Calculated properties

Formula & Space group & Case & Method & Remark & Result \\
\hline
gaseous BO & - & name: boron monoxide & binary-encounter-Bethe (BEB) theory on G0W0 levels//ωB97X-D3(BJ) & not checked against measurements & total electron-impact ionization cross section at 200 eV 2.67 Å²; total electron-impact ionization cross section at 500 eV 1.64 Å²; total electron-impact ionization cross section at 1000 eV 1.01 Å² \\
SiMe2(NMe2)2 adsorbed on fluorinated rutile SnO2(110), with 4.7 terminal F and 4.7 bridging F per nm² & - & molecular adsorbate, areal density 0.78 nm⁻² & r2SCAN+rVV10 & the gap nearly closes, so it's sensitive to the cell and method & shortest nonbonded distance from adsorbate H to surface F 2.43 Å; largest change in Si-N bond length on adsorption 0.030 Å; largest change in Si-C bond length on adsorption -0.023 Å; largest change in C-H bond length on adsorption -0.010 Å \\
gaseous SnCl(NH2)3 & - & name: triamidochlorotin & G0W0@ωB97X-D3(BJ)//ωB97X-D3(BJ) & not checked against measurements & binding energy of occupied level 8 (counted from the highest, with levels of like energy grouped) 26.4 eV; binding energy of occupied level 9 (counted from the highest, with levels of like energy grouped) 26.9 eV \\
amorphous oxide of In and Zn in the atomic ratio 1:1 & - & O atom (bonded to 2 In and 2 Zn; 2.49 Å from the defect) at an O vacancy with one H 4.1 Å away (charge -1; as H on metal; the missing O was bonded to 2 In and 2 Zn; the metals nearest to the vacant site are Zn at 1.6 Å, In at 1.8 Å, In at 2.5 Å, In at 3.1 Å and Zn at 3.3 Å) & HSE06 on r2SCAN geometries & such values missed their lab check; a learned potential made the glass; metals trap two of the electrons, and in HSE06 such forms are almost never as stable as charge +1 & quadrupole coupling C_Q of ¹⁷O -2.76 MHz \\
N_O with added H near the a-Al2O3/a-InGa3Zn2O8 interface & - & 2.5 angstroms inside the InGa3Zn2O8 (amorphous) from interface 1 & DFT-HSE06 & one site in one model; the passivant doesn't stay bonded at the defect; this method missed its lab check & isotropic N-14 hyperfine coupling of the atom with the most spin (charge state +3) 38.9 MHz \\
Pca2₁ ZrO2 with Al on 6.25% and Ta on 6.25% of the cation sites & - & (001) layer, -2% biaxial strain, one quasi-random Zr28Al2Ta2O64 structure, lowest polarization-inversion path found with no constraint on the path, 32 formula units & r2SCAN+rVV10 & not checked against measurements & switching barrier 26.8 meV per formula unit \\
wurtzite gallium(III) nitride & - & oxygen–tin complex (ON–SnGa), energetically preferred configuration in each charge state & DD-r2SCAN & not checked against measurements & relaxation volume (charge 0) 9.7 Å³; slope of the formation energy with tensile biaxial strain in the (001) plane (charge 0) -219 meV/%; slope of the formation energy with tensile strain under uniaxial stress along [100] (charge 0, minimum over orientations) -98 meV/%; slope of the formation energy with tensile strain under uniaxial stress along [100] (charge 0, maximum over orientations) -25 meV/% \\
β-Ga2O3 & C2/m & Be on Ga's site next to Be on Ga's site, charge -1, spin 1/2, on the Ga site with 4 O at a mean 1.84 Å and the Ga site with 4 O at a mean 1.84 Å, about Cs symmetry, nucleus: Be with 4 O at 1.64 to 1.81 Å, part of the defect, 1.81 Å from the atom with the most spin, mean of 2 alike & PBEsol on HSE06 geometries & - & isotropic ⁹Be hyperfine coupling a 2.60 MHz; axial ⁹Be hyperfine coupling b (A∥ = a + 2b) -0.92 MHz; quadrupole coupling eQVzz/h of ⁹Be 0.65 MHz; net spin on the atom (in its Voronoi cell) -0.007 electrons \\
orthorhombic disilicon dinitride oxide (Si2N2O) & Cmc21, no. 36 & aluminum–fluorine complex (AlSi–FO), charge -1, spin 1/2, about C1 symmetry, nucleus: O with 2 Si at 1.62 to 1.63 Å, 3.9 Å from the atom with the most spin & r2SCAN on HSE06 geometries & this charge is never the stable one; in a test radical the isotropic part was over 25% off the all-electron value & isotropic ¹⁷O hyperfine coupling a -10.3 MHz; axial ¹⁷O hyperfine coupling b (A∥ = a + 2b) -0.68 MHz \\
one O2 molecule on free-standing monolayer 1H-MoS2 with a vacancy of one Mo and three of its S neighbours (cut from the upper face) & - & - & RPBE-D3(0) on r2SCAN+rVV10 geometries & r2SCAN+rVV10 missed its lab check on the few such cases measured; the defect has reconstructed, with an atom moved to another site; one such state, which may not be the lowest & energy relative to the free gas (dissociated and chemisorbed) -3.43 eV \\
elementary step WCl5* → WCl4* + Cl* on tetragonal WSi2(112) (Si termination) with CH3 pre-adsorbed at 4.8 per nm² & - & supercell area of 1.24 nm² & optB88-vdW//rev-vdW-DF2 & the same calculation in rev-vdW-DF2 missed its lab check on clean surfaces' barriers; the surface itself rearranges; the layer rearranges into a higher form than its reference, and a lower one may exist; getting through the layer probably has a higher barrier & energy of the transition state relative to the gas-phase reactant -0.08 eV \\
θ-aluminium oxide & - & hafnium–nitrogen complex (HfAl–NO), charge -1, spin 1/2, on the Al site with 6 O at a mean 1.93 Å and the O site with 4 Al at a mean 1.93 Å, about Cs symmetry, nucleus: Al with 6 O at 1.80 to 1.97 Å, 3.06 Å from the atom with the most spin, mean of 2 alike & DFT-HSE06 & the isotropic part lacks core polarization & isotropic ²⁷Al hyperfine coupling a 61.8 MHz; axial ²⁷Al hyperfine coupling b (A∥ = a + 2b) 1.74 MHz \\
reaction Hf(N(CH3)2)2(NH2)(Cp)* + H* → Hf(N(CH3)2)(NH2)(Cp)* + HN(CH3)2* on Hf/N-terminated HfN(100) & - & - & harmonic transition-state theory on optB88-vdW//rev-vdW-DF2 & the same calculation in rev-vdW-DF2 missed its lab check on barriers; a much lower path may exist & log10 of the forward rate constant in s⁻¹ (200 °C, per site at unit coverages) -9.3; log10 of the forward rate constant in s⁻¹ (300 °C, per site at unit coverages) -5.2; log10 of the forward rate constant in s⁻¹ (400 °C, per site at unit coverages) -2.4; log10 of the backward rate constant in s⁻¹ (300 °C, per site at unit coverages) -2.3 \\
a-Al2O3-coated a-InGaZn4O7 & - & model's 2 O atoms bonded to two Al and one Ga in the amorphous Al2O3 in a stack & PBEsol on HSE06 geometries & atoms' shifts narrowly missed their lab check; one small model of the interface & mean initial-state O 1s binding-energy shift (relative to the mean line inside the amorphous Al2O3) 0.89 eV; lowest initial-state O 1s binding-energy shift (relative to the mean line inside the amorphous Al2O3) 0.79 eV; highest initial-state O 1s binding-energy shift (relative to the mean line inside the amorphous Al2O3) 0.99 eV \\
amorphous oxide of In and Zn in the atomic ratio 1:5 & - & Zn atom (with a share of the trapped electrons; neighbours O at 1.92 and 1.98 Å; nearest metal Zn at 2.49 Å; 3.0 Å from the defect) at interstitial H (charge -1; as a hydroxyl; nearest metals Zn at 2.4 Å, Zn at 2.4 Å, Zn at 2.4 Å, Zn at 2.6 Å and Zn at 2.7 Å) & HSE06 on r2SCAN geometries & such values missed their lab check; a learned potential made the glass; metals trap two of the electrons, and in HSE06 such forms are almost never as stable as charge +1; includes a lasting rearrangement of the glass & quadrupole coupling C_Q of ⁶⁷Zn 45.9 MHz; field-gradient asymmetry η 0.67 \\
SrTiO3 in the perovskite structure with 4 Ca and 4 Hf substituting for Sr and Ti, respectively, per 8 f.u. & - & space group P1, single quasi-random configuration, relaxed stress-free cell, referred to pseudocubic axes a ≤ b ≤ c & PBEsol on r2SCAN+rVV10 geometries & not checked against measurements & mean Born effective charge of Ti along a 6.42 e; mean Born effective charge of Ti along b 6.01 e; mean Born effective charge of Ti along c 6.00 e; mean Born effective charge of Hf along a 6.00 e; mean Born effective charge of Hf along b 6.01 e; mean Born effective charge of Hf along c 5.99 e \\